Simulation summary

ωB97M-V/SMD//B3LYP-D4 predicts that the aqueous oxidation of the Si-H bond of Si(GeH3)F2-H (a cluster model of SiGe) by H2O2 (3 further explicit waters, etchant at 1 mol/L, multistep oxidation) (remark: this method missed its lab check; the change with temperature is unreliable; probably too high, as this functional overestimates saddles with a long O-O bond) has a Gibbs energy of activation at 80 °C taken as the largest increase from the reactants or any preceding minimum of 106.3 kJ/mol and a log10 of the per-bond transition state theory rate in s⁻¹ at 80 °C in 1 M etchant of -2.8.

ωB97M-V/SMD//B3LYP-D4 predicts that the aqueous cleavage of the Si-O bond of Si(OH)2-O in the ring Si(OH)2O(Si(OH)2O)2 (a cluster model of strained SiO2) by HF with H3O⁺ (3 extra explicit H2O, [preassociated etchant] = 1 M, associative mechanism) (remark: this method missed its lab check; the change with temperature is unreliable) has a Gibbs energy of activation at 80 °C taken as the largest increase from the reactants or any preceding minimum of 61.7 kJ/mol and a per-bond log10 TST rate (rate in s⁻¹) for 1 M preassociated etchant at T = 80 °C of 3.7.

ωB97M-V/SMD//B3LYP-D4 predicts that the oxidation of the Ge–S bond in the GeS2 cluster model GeH2(OH)-SGeH3 by Br2 in aqueous solution (3 more waters included explicitly, 1 mol dm⁻³ etchant, oxidation proceeds stepwise) (remark: this method missed its lab check; the change with temperature is unreliable; the vibrations don't confirm a saddle; B3LYP-D4 and ωB97M-V disagree, so the saddle may be misplaced) has a Gibbs energy of activation at 80 °C taken as the largest increase from the reactants or any preceding minimum of 42.4 kJ/mol and a log10 of the per-bond transition state theory rate in s⁻¹ at 80 °C in 1 M etchant of 6.6.

ωB97M-V/SMD//B3LYP-D4 predicts that the aqueous cleavage of the Si-C bond of Si(OH)3-CH2SiH3 (a cluster model of SiC or SiCO) by acid hydrolysis with H3O⁺ (4 further explicit waters, etchant at 1 mol/L, direct path with no adduct) (remark: this method missed its lab check; the change with temperature is unreliable; probably too high, as the hydronium must stay beside the bond) has a Gibbs energy of activation at 80 °C taken as the largest increase from the reactants or any preceding minimum of 172.0 kJ/mol, a log10 of the per-bond transition state theory rate in s⁻¹ at 80 °C in 1 M etchant of -12.6, a Gibbs energy of activation at 160 °C taken as the largest increase from the reactants or any preceding minimum of 188.3 kJ/mol and a log10 of the per-bond transition state theory rate in s⁻¹ at 160 °C in 1 M etchant of -9.8.

ωB97M-V/SMD//B3LYP-D4 predicts that the SiH2(OH)-Si(SiH3)3 + HO2⁻ reaction in water (Si–Si bond oxidation, silicon cluster model) (3 more waters included explicitly, 1 mol dm⁻³ etchant, oxidation proceeds stepwise) (remark: this method missed its lab check; the change with temperature is unreliable) has a Gibbs energy of activation at 80 °C taken as the largest increase from the reactants or any preceding minimum of 34.2 kJ/mol and a log10 of the per-bond transition state theory rate in s⁻¹ at 80 °C in 1 M etchant of 7.8.

ωB97M-V/SMD//B3LYP-D4 predicts that the aqueous reaction of water with the SiGe model cluster Ge(GeH3)2(OH)-SiH3 that breaks the Ge–Si bond (direct mechanism in pure water, no adduct, 3 extra explicit H2O) (remark: this method missed its lab check; the change with temperature is unreliable; ωB97M-V's barriers for Ge and SiGe are far above those from measured etch rates) has a Gibbs energy of activation at 80 °C taken as the largest increase from the reactants or any preceding minimum of 176.2 kJ/mol, a common logarithm of the transition-state theory (TST) rate per bond per second in pure water at 80 °C of -13.2, a Gibbs energy of activation at 160 °C taken as the largest increase from the reactants or any preceding minimum of 189.4 kJ/mol and a common logarithm of the transition-state theory (TST) rate per bond per second in pure water at 160 °C of -9.9.

ωB97M-V/SMD//B3LYP-D4 gives the aqueous cleavage of the Si-H bond of Si(SiH3)(OH)2-H (a cluster model of silicon) by OH⁻ (3 further explicit waters, etchant at 1 mol/L, associative path) (remark: this method missed its lab check; the change with temperature is unreliable) a Gibbs energy of activation at 80 °C taken as the largest increase from the reactants or any preceding minimum of 43.9 kJ/mol and a log10 of the per-bond transition state theory rate in s⁻¹ at 80 °C in 1 M etchant of 6.4.

ωB97M-V/SMD//B3LYP-D4 predicts that the aqueous reaction Si(NHSiH3)(OSiH3)(OH)-NHSiH3 + H2O (Si-N bond cleavage, silicon oxynitride cluster model) (pure water, 3 explicit water molecules added, via the associative pathway) (remark: this method missed its lab check; the change with temperature is unreliable; ωB97M-V's Si-N barriers are far below those from measured etch rates) has a Gibbs energy of activation at 80 °C taken as the largest increase from the reactants or any preceding minimum of 98.4 kJ/mol, a common logarithm of the transition-state theory (TST) rate per bond per second in pure water at 80 °C of -1.7, a Gibbs energy of activation at 160 °C taken as the largest increase from the reactants or any preceding minimum of 115.7 kJ/mol and a common logarithm of the transition-state theory (TST) rate per bond per second in pure water at 160 °C of -1.0.

ωB97M-V/SMD//B3LYP-D4 predicts that the aqueous cleavage of the Ge-Ge bond of Ge(GeH3)F2-GeH3 (a cluster model of germanium) by OH⁻ (3 further explicit waters, etchant at 1 mol/L, associative path) (remark: this method missed its lab check; the change with temperature is unreliable; ωB97M-V's barriers for Ge and SiGe are far above those from measured etch rates) has a Gibbs energy of activation at 80 °C taken as the largest increase from the reactants or any preceding minimum of 105.2 kJ/mol and a log10 of the per-bond transition state theory rate in s⁻¹ at 80 °C in 1 M etchant of -2.7.

ωB97M-V/SMD//B3LYP-D4 gives the aqueous cleavage of the Si-O bond of Si(OSiH3)(OH)2-OSiH3 (a cluster model of SiO2) by HF with H3PO4 (3 further explicit waters, etchant at 1 mol/L, its parts already together, associative path) (remark: this method missed its lab check; the change with temperature is unreliable) a Gibbs energy of activation at 80 °C taken as the largest increase from the reactants or any preceding minimum of 73.0 kJ/mol, a per-bond log10 TST rate (rate in s⁻¹) for 1 M preassociated etchant at T = 80 °C of 2.1, a Gibbs energy of activation at 160 °C taken as the largest increase from the reactants or any preceding minimum of 91.0 kJ/mol and a per-bond log10 TST rate (rate in s⁻¹) for 1 M preassociated etchant at T = 160 °C of 2.0.

ωB97M-V/SMD//B3LYP-D4 gives the aqueous cleavage of the Si-H bond of Si(OSiH3)2(SiH3)-H (a cluster model of silicon's native oxide) by F⁻ (3 additional explicit H₂O, etchant at 1 mol L⁻¹, associative reaction path) (remark: this method missed its lab check; the change with temperature is unreliable) a Gibbs energy of activation at 80 °C taken as the largest increase from the reactants or any preceding minimum of 83.2 kJ/mol and a log10 of the per-bond transition state theory rate in s⁻¹ at 80 °C in 1 M etchant of 0.6.

ωB97M-V/SMD//B3LYP-D4 predicts that the aqueous cleavage of the Zn-O bond of Zn(OH)(H2O)2-OIn(OH)2(H2O) (a cluster model of an oxide of In, Ga, Zn or Sn, such as IGZO or ITO) by HCl (3 further explicit waters, etchant at 1 mol/L, its parts already together, a path on which the metal first binds the new group) (remark: this method missed its lab check; the change with temperature is unreliable; the metal has fewer neighbors than in many solids, so may react far more easily than its film; the metal may hold too few waters; ωB97M-V's barriers on metals are below measured ones; forms with a further bridge, which can be much lower, were left out) has a Gibbs energy of activation at 80 °C taken as the largest increase from the reactants or any preceding minimum of 28.1 kJ/mol and a per-bond log10 TST rate (rate in s⁻¹) for 1 M preassociated etchant at T = 80 °C of 8.7.

ωB97M-V/SMD//B3LYP-D4 predicts that Si(GeH3)(SiH3)(OH)-H + HF2⁻ (aqueous Si-H cleavage, SiGe cluster model) (3 additional explicit H₂O, etchant at 1 mol L⁻¹, associative reaction path) (remark: this method missed its lab check; the change with temperature is unreliable) has a Gibbs energy of activation at 80 °C taken as the largest increase from the reactants or any preceding minimum of 62.0 kJ/mol and a log10 of the per-bond transition state theory rate in s⁻¹ at 80 °C in 1 M etchant of 3.7.

ωB97M-V/SMD//B3LYP-D4 predicts that Si-Si oxidation in the SiH2(SiH3)-SiH3 silicon cluster model by Cl2(aq) (3 additional explicit water molecules, 1 M etchant, single-step oxidation) (remark: this method missed its lab check; the change with temperature is unreliable) has a Gibbs energy of activation at 80 °C taken as the largest increase from the reactants or any preceding minimum of 110.9 kJ/mol and a log10 of the per-bond transition state theory rate in s⁻¹ at 80 °C in 1 M etchant of -3.5.

ωB97M-V/SMD//B3LYP-D4 gives the aqueous cleavage of the Zn-O bond of Zn(OH)(H2O)2-OZn(OH)(H2O)2 (a cluster model of an oxide of In, Ga, Zn or Sn, such as IGZO or ITO) by two HF (microsolvated by 3 additional H2O, c(preassociated etchant) = 1 mol/L, entering ligand first adds to the metal center) (remark: this method missed its lab check; the change with temperature is unreliable; the metal has fewer neighbors than in many solids, so may react far more easily than its film; the metal may hold too few waters; ωB97M-V's barriers on metals are below measured ones; forms with a further bridge, which can be much lower, were left out) a ΔG‡ at 80 °C (maximum rise in G from the reactants or any prior on- or off-path minimum) of 34.1 kJ/mol and a per-bond log10 TST rate (rate in s⁻¹) for 1 M preassociated etchant at T = 80 °C of 7.8.

ωB97M-V/SMD//B3LYP-D4 gives the aqueous reaction of water with the SiGe model cluster Si(SiH3)2(OH)-GeH3 that breaks the Si–Ge bond (direct mechanism in pure water, no adduct, 3 extra explicit H2O) (remark: this method missed its lab check; the change with temperature is unreliable; ωB97M-V's barriers for Ge and SiGe are far above those from measured etch rates) a Gibbs energy of activation at 80 °C taken as the largest increase from the reactants or any preceding minimum of 83.6 kJ/mol, a common logarithm of the transition-state theory (TST) rate per bond per second in pure water at 80 °C of 0.5, a Gibbs energy of activation at 160 °C taken as the largest increase from the reactants or any preceding minimum of 97.2 kJ/mol and a common logarithm of the transition-state theory (TST) rate per bond per second in pure water at 160 °C of 1.2.

ωB97M-V/SMD//B3LYP-D4 gives the aqueous cleavage of the Si-N bond of SiH-NH at a corner of the cage Si4(NH)6, whose other corners bear H (a cluster model of silicon nitride) by H3PO4 (3 further explicit waters, etchant at 1 mol/L, direct path with no adduct) (remark: this method missed its lab check; the change with temperature is unreliable; ωB97M-V's Si-N barriers are far below those from measured etch rates) a Gibbs energy of activation at 80 °C taken as the largest increase from the reactants or any preceding minimum of 23.3 kJ/mol, a log10 of the per-bond transition state theory rate in s⁻¹ at 80 °C in 1 M etchant of 9.4, a Gibbs energy of activation at 160 °C taken as the largest increase from the reactants or any preceding minimum of 40.6 kJ/mol and a log10 of the per-bond transition state theory rate in s⁻¹ at 160 °C in 1 M etchant of 8.1.

ωB97M-V/SMD//B3LYP-D4 gives F⁻-induced Si–C bond rupture in Si(OH)3-CH2SiH3 (a molecular model of SiC or SiCO) in aqueous media (1 further explicit water, etchant at 1 mol/L, associative path) (remark: this method missed its lab check; the change with temperature is unreliable; B3LYP-D4 and ωB97M-V disagree, so the saddle may be misplaced; with so few waters the separated reactants lie too high, so the etchant seems too reactive) a Gibbs energy of activation at 80 °C taken as the largest increase from the reactants or any preceding minimum of 103.1 kJ/mol and a log10 of the per-bond transition state theory rate in s⁻¹ at 80 °C in 1 M etchant of -2.4.

ωB97M-V/SMD//B3LYP-D4 gives the aqueous cleavage of the In-O bond of In(OH)2(H2O)-OZn(OH)(H2O)2 (a cluster model of an oxide of In, Ga, Zn or Sn, such as IGZO or ITO) by HF with H3O⁺ (microsolvated by 3 additional H2O, c(preassociated etchant) = 1 mol/L, entering ligand first adds to the metal center) (remark: this method missed its lab check; the change with temperature is unreliable; the metal has fewer neighbors than in many solids, so may react far more easily than its film; the metal may hold too few waters; ωB97M-V's barriers on metals are below measured ones; forms with a further bridge, which can be much lower, were left out) a Gibbs energy of activation at 80 °C taken as the largest increase from the reactants or any preceding minimum of 45.6 kJ/mol and a per-bond log10 TST rate (rate in s⁻¹) for 1 M preassociated etchant at T = 80 °C of 6.1.

ωB97M-V/SMD//B3LYP-D4 predicts that Si-Si oxidation in the Si(SiH3)2F-SiH3 silicon cluster model by H2O2(aq) (3 more waters included explicitly, 1 mol dm⁻³ etchant, oxidation proceeds stepwise) (remark: this method missed its lab check; the change with temperature is unreliable) has a Gibbs energy of activation at 80 °C taken as the largest increase from the reactants or any preceding minimum of 84.4 kJ/mol and a log10 of the per-bond transition state theory rate in s⁻¹ at 80 °C in 1 M etchant of 0.4.

ωB97M-V/SMD//B3LYP-D4 predicts that the aqueous reaction in which the HO2⁻ anion oxidizes the silicon–tin bond of the SiGeSn model cluster SiF3-SnH3 (3 more waters included explicitly, 1 mol dm⁻³ etchant, oxidation proceeds stepwise) (remark: this method missed its lab check; the change with temperature is unreliable; B3LYP-D4 and ωB97M-V disagree, so the saddle may be misplaced) has a ΔG‡ at 80 °C (maximum rise in G from the reactants or any prior on- or off-path minimum) of 42.9 kJ/mol and a log10 of the per-bond transition state theory rate in s⁻¹ at 80 °C in 1 M etchant of 6.5.

ωB97M-V/SMD//B3LYP-D4 predicts that the aqueous cleavage of the Si-N bond of Si(NH2)2(OH)-NHSiH3 (a cluster model of silicon nitride) by acetic acid (3 additional explicit H₂O, etchant at 1 mol L⁻¹, associative reaction path) (remark: this method missed its lab check; the change with temperature is unreliable; probably overstates the barrier, as another protonated group would leave first; ωB97M-V's Si-N barriers are far below those from measured etch rates) has a Gibbs energy of activation at 80 °C taken as the largest increase from the reactants or any preceding minimum of 59.4 kJ/mol and a log10 of the per-bond transition state theory rate in s⁻¹ at 80 °C in 1 M etchant of 4.1.

ωB97M-V/SMD//B3LYP-D4 predicts that the aqueous cleavage of the B-N bond of B(OH)2-NHB(NH2)2 (a cluster model of boron nitride) by water (helped by H3PO4) (3 additional explicit H₂O, etchant at 1 mol L⁻¹, associative reaction path) (remark: this method missed its lab check; the change with temperature is unreliable) has a Gibbs energy of activation at 80 °C taken as the largest increase from the reactants or any preceding minimum of 51.5 kJ/mol, a log10 of the per-bond transition state theory rate in s⁻¹ at 80 °C in 1 M etchant of 5.3, a Gibbs energy of activation at 160 °C taken as the largest increase from the reactants or any preceding minimum of 68.5 kJ/mol and a log10 of the per-bond transition state theory rate in s⁻¹ at 160 °C in 1 M etchant of 4.7.

ωB97M-V/SMD//B3LYP-D4 predicts that the reaction of the F⁻ anion with SiH2F–GeH3 (model compound for SiGe) that cleaves the Si–Ge linkage in water (3 additional explicit H₂O, etchant at 1 mol L⁻¹, associative reaction path) (remark: this method missed its lab check; the change with temperature is unreliable; ωB97M-V's barriers for Ge and SiGe are far above those from measured etch rates) has a Gibbs energy of activation at 80 °C taken as the largest increase from the reactants or any preceding minimum of 56.2 kJ/mol and a log10 of the per-bond transition state theory rate in s⁻¹ at 80 °C in 1 M etchant of 4.5.

ωB97M-V/SMD//B3LYP-D4 gives the aqueous oxidation of the Si-Si bond of SiH2(OH)-SiH2PH2 (a cluster model of phosphorus-doped silicon) by HO2⁻ (3 more waters included explicitly, 1 mol dm⁻³ etchant, oxidation proceeds stepwise) (remark: this method missed its lab check; the change with temperature is unreliable) a Gibbs energy of activation at 80 °C taken as the largest increase from the reactants or any preceding minimum of 34.1 kJ/mol and a log10 of the per-bond transition state theory rate in s⁻¹ at 80 °C in 1 M etchant of 7.8.

ωB97M-V/SMD//B3LYP-D4 gives the reaction of the F⁻ anion with Ge(SiH3)(OH)2–SiH3 (model compound for SiGe) that cleaves the Ge–Si linkage in water (3 additional explicit H₂O, etchant at 1 mol L⁻¹, associative reaction path) (remark: this method missed its lab check; the change with temperature is unreliable; ωB97M-V's barriers for Ge and SiGe are far above those from measured etch rates) a Gibbs energy of activation at 80 °C taken as the largest increase from the reactants or any preceding minimum of 135.5 kJ/mol and a log10 of the per-bond transition state theory rate in s⁻¹ at 80 °C in 1 M etchant of -7.2.

ωB97M-V/SMD//B3LYP-D4 gives the breaking of the Ge-O bond in a cluster model of GeO2, Ge(OH)3-OGeH3, on reaction with HF2⁻ in the aqueous phase (3 additional explicit H₂O, etchant at 1 mol L⁻¹, associative reaction path) (remark: this method missed its lab check; the change with temperature is unreliable) a Gibbs energy of activation at 80 °C taken as the largest increase from the reactants or any preceding minimum of 48.5 kJ/mol and a log10 of the per-bond transition state theory rate in s⁻¹ at 80 °C in 1 M etchant of 5.7.

ωB97M-V/SMD//B3LYP-D4 gives the aqueous cleavage of the B-O bond of B(OH)2-OSi(OH)3 (a cluster model of borosilicate glass) by water (helped by NH4⁺) (3 additional explicit H₂O, etchant at 1 mol L⁻¹, associative reaction path) (remark: this method missed its lab check; the change with temperature is unreliable) a Gibbs energy of activation at 80 °C taken as the largest increase from the reactants or any preceding minimum of 78.6 kJ/mol and a log10 of the per-bond transition state theory rate in s⁻¹ at 80 °C in 1 M etchant of 1.2.

ωB97M-V/SMD//B3LYP-D4 gives the aqueous reaction of water with the SiGe model cluster Si(GeH3)2F-GeH3 that breaks the Si–Ge bond (pure water, 3 explicit water molecules added, via the associative pathway) (remark: this method missed its lab check; the change with temperature is unreliable; ωB97M-V's barriers for Ge and SiGe are far above those from measured etch rates) a Gibbs energy of activation at 80 °C taken as the largest increase from the reactants or any preceding minimum of 90.6 kJ/mol, a common logarithm of the transition-state theory (TST) rate per bond per second in pure water at 80 °C of -0.5, a Gibbs energy of activation at 160 °C taken as the largest increase from the reactants or any preceding minimum of 104.1 kJ/mol and a common logarithm of the transition-state theory (TST) rate per bond per second in pure water at 160 °C of 0.4.

ωB97M-V/SMD//B3LYP-D4 gives the aqueous cleavage of the Sn-O bond of Sn(CH3)(OH)2-OSn(OH)2CH3 (a cluster model of a tin-oxo resist) by H2PO4⁻ (3 additional explicit H₂O, etchant at 1 mol L⁻¹, path starting with binding of the new group at the metal center) (remark: this method missed its lab check; the change with temperature is unreliable; the metal has fewer neighbors than in many solids, so may react far more easily than its film; the metal may hold too few waters; ωB97M-V's barriers on metals are below measured ones; forms with a further bridge, which can be much lower, were left out) a Gibbs energy of activation at 80 °C taken as the largest increase from the reactants or any preceding minimum of 38.7 kJ/mol, a log10 of the per-bond transition state theory rate in s⁻¹ at 80 °C in 1 M etchant of 7.1, a Gibbs energy of activation at 160 °C taken as the largest increase from the reactants or any preceding minimum of 39.1 kJ/mol and a log10 of the per-bond transition state theory rate in s⁻¹ at 160 °C in 1 M etchant of 8.2.

ωB97M-V/SMD//B3LYP-D4 predicts that H3O⁺-mediated Si–N bond hydrolysis in Si(OH)3–NHSi(CH3)3 (SiCN cluster model) in aqueous solution (3 additional explicit H₂O, etchant at 1 mol L⁻¹, associative reaction path) (remark: this method missed its lab check; the change with temperature is unreliable; ωB97M-V's Si-N barriers are far below those from measured etch rates) has a Gibbs energy of activation at 80 °C taken as the largest increase from the reactants or any preceding minimum of 52.5 kJ/mol, a log10 of the per-bond transition state theory rate in s⁻¹ at 80 °C in 1 M etchant of 5.1, a Gibbs energy of activation at 160 °C taken as the largest increase from the reactants or any preceding minimum of 70.0 kJ/mol and a log10 of the per-bond transition state theory rate in s⁻¹ at 160 °C in 1 M etchant of 4.5.

ωB97M-V/SMD//B3LYP-D4 predicts that the aqueous cleavage of the Si-Ge bond of SiH(GeH3)(SiH3)-GeH3 (a cluster model of SiGe) by HF (3 further explicit waters, etchant at 1 mol/L, associative path) (remark: this method missed its lab check; the change with temperature is unreliable; ωB97M-V's barriers for Ge and SiGe are far above those from measured etch rates) has a Gibbs energy of activation at 80 °C taken as the largest increase from the reactants or any preceding minimum of 112.6 kJ/mol and a log10 of the per-bond transition state theory rate in s⁻¹ at 80 °C in 1 M etchant of -3.8.